First-principles data

| Formula | Symmetry | Case | Method | Remark | Substitutional energy [eV] |
|---|---|---|---|---|---|
| D019 Fe3Sn | - | In substitutional on Fe (In_Fe), 1 in every 18 substituted | optB88-vdW | doubtful: it includes the strain energy of another functional's geometry | 1.6 |
| ordered Hf1.5Ti0.5BiP | #156 | Sb substitutional on Bi (Sb_Bi) (next to 6 Hf), 1 in every 8 substituted | rev-vdW-DF2 | doubtful: it includes the strain energy of another functional's geometry | -0.7 |
| La1 Ru2 Si2 Y1 | #99 | Ti substitutional on Y (Ti_Y), 1 in every 4 substituted | DFT-HSE06 | doubtful: it includes the strain energy of another functional's geometry | 0.9 |
| Al5 Ru6 Ti1 | #12 | In substitutional on Al (In_Al) (site 1 of 3), 1 in every 15 substituted | DFT-r2SCAN | - | 1.9 |
| Ag1 Mg4 Sr1 Zn2 | #166 | Au substitutional on Ag (Au_Ag), 1 in every 4 substituted | PET-MAD-S 1.6 (machine-learned potential) | - | -0.9 |
| O6 Pb1 Ra2 Te1 | #225 | Bi substitutional on Pb (Bi_Pb), 1 in every 4 substituted | DFT-HSE06 | doubtful: it includes the strain energy of another functional's geometry | 1.7 |
| Lu4 O9 Sr3 | #146 | Zr substitutional on Lu (Zr_Lu) (site 3 of 4), 1 in every 8 substituted | DFT-HSE06 | - | 1.0 |
| In3B3P5As | P3m1 | Ge substituting for In (site 2 of 3), 1 in 9 | PET-OMat-S (machine-learned potential) | - | -0.3 |